At the r2SCAN level, HfZrSi3 (Cc, No. 9) (under biaxial strain of -2.4% in the (001) plane) shows a density of states within about 0.2 eV of the Fermi level of 0.428 states/eV per atom, an energy relative to the unstrained cell of 9.484 meV/atom and a mean in-plane stress, positive in tension of -3.738 GPa.
According to PBEsol, Ca2CuFeO4 (P4/mmm) (+3.6% biaxial strain in the (001) plane, other dimensions held) has a density of states within about 0.2 eV of the Fermi level of 0.386 states/eV per atom, a spin polarisation near the Fermi level of -60.94 %, a largest spin moment on one atom of 3.010 μB, an energy relative to the unstrained cell of 30.56 meV/atom and a mean in-plane stress, positive in tension of 12.44 GPa.